First-principles data

Within MACE-MPA-0 (machine-learned potential), Ni2Au3CuSn6 (P-31c) is found to have a formation energy from the elements of -0.19 eV atom⁻¹.
C7H12Cl6N6O6 (C2) was studied in PET-OMat-S+D3(BJ) (machine-learned potential) (remark: without LO-TO splitting), where its highest-frequency Γ mode without LO–TO splitting equals 3686 cm⁻¹.
Within EAM (force field), MgZrCo2 (Fm-3m) (+3% biaxial strain in the (110) plane) is found to have a V/N of 16.5 Å^3/atom.
Within BEEF-vdW, Fe5Pt4Ni (P4/mmm) (-0.75% uniaxial strain along [001]) is found to have a DOS near E_F (about ±0.2 eV) of 0.685 states/eV per atom, a spin polarization near the Fermi level of -47.20 % and a highest spin moment of any atom of 2.858 μ_B.
C2I4O2Pt2 (C2/c) (-1.5% (001) biaxial strain) was studied in r2SCANh, where its calculated bandgap equals 2.43 eV.
Fe5B2Si (I4/mcm) was studied in MACE-MPA-0 (machine-learned potential), where its V/N equals 9.6 Å^3/atom.
Within LDA, CsAlS2 (C2/c) (under uniaxial strain of -2.25% in the [010] direction) is found to have an electron effective mass of 0.31 m_0.
MnFeCoNi (Pmmm) was studied in PET-OMat-S (machine-learned potential), where its V/N equals 10.8 Å^3/atom.
NbVO4 (Pmn21) was studied in GGA-PBEsol, where its v_L (polycrystal) equals 5.617 km/s, its speed of sound (shear waves, polycrystal) equals 3.067 km/s and its Debye temperature from elastic constants equals 447.4 K.
Within BEEF-vdW, ordered Pd4Se0.5S0.5 (P-4) (under uniaxial strain of +1.6% in the [100] direction) is found to have a DOS near E_F (about ±0.2 eV) of 0.513 states/eV per atom.
Within PET-MAD-S 1.6 (machine-learned potential), AlB4N5 (I-4) is found to have a min. optical phonon freq. at Γ (imag. as negative) of 463.1 cm⁻¹.
NiLu2S4 (Fd-3m) was studied in GGA-PBEsol (remark: not the ground state), where its DOS near E_F (about ±0.4 eV) equals 0.612 states/eV per atom, its spin polarization near the Fermi level equals -63.16 % and its highest spin moment of any atom equals 1.123 μ_B.